Simulation summary

compound  symmetry  case  method  remark  result
Ni2Si  Pnma  Nb migration by the vacancy mechanism, on Ni's site, paired with a vacancy of Ni, axes b < a < c  r2SCAN meta-GGA  -  Bader charge on Nb at the saddle point 0.99 e; Nb magnetic moment at the saddle point 0 μB; defect relaxation volume in the saddle-point configuration 9.5 Å^3; shortest Nb-Si interatomic distance at the saddle point 2.48 angstrom; shortest Nb-Ni interatomic distance at the saddle point 2.54 angstrom
antipolar orthorhombic (Pbca) Hf0.5Zr0.5O2 with Si on 3.12% of the cation sites and Ce on 3.12% of the cation sites  -  stress-free, one quasi-random Hf15Zr15SiCeO64 cell  r2SCAN+rVV10  -  ECN of Ce 6.7; mean Ce bond length 2.255 angstrom; ECN of O 3.3; mean O bond length 2.119 angstrom
zinc blende InP  F4̄3m, cubic  P_In–Se_P, global-minimum configuration found for each charge state  HSE06 hybrid DFT  the pair may not be bound  Fermi level above E_V at which the stable charge state changes between +2 and +1, for a hydrostatic volume change of -1.5% 0.174 eV; Fermi level above E_V at which the stable charge state changes between +2 and +1, for a hydrostatic volume change of +1.5% 0.182 eV; charge transition level ε(+2/+1) relative to the VBM at -2% biaxial strain in the (001) plane, most favorable defect orientation 0.090 eV; charge transition level ε(+2/+1) relative to the VBM at +2% biaxial strain in the (001) plane, most favorable defect orientation 0.051 eV; Fermi level above E_V at which the stable charge state changes between +2 and +1, for the lowest-energy defect orientation at -1% strain under uniaxial stress along [110] 0.105 eV; Fermi level above E_V at which the stable charge state changes between +2 and +1, for the lowest-energy defect orientation at +1% strain under uniaxial stress along [110] 0.125 eV
Cu(P(CH3)3)Cp adsorbed on Cu(111)  -  -  optB88-vdW//rev-vdW-DF2  the same calculation in rev-vdW-DF2 missed its lab check on binding energies  Gibbs free energy change on adsorption (harmonic) at 200 °C and 10 Pa -0.56 eV; Gibbs free energy change on adsorption (harmonic) at 300 °C and 10 Pa -0.29 eV; Gibbs free energy change on adsorption (harmonic) at 400 °C and 10 Pa -0.03 eV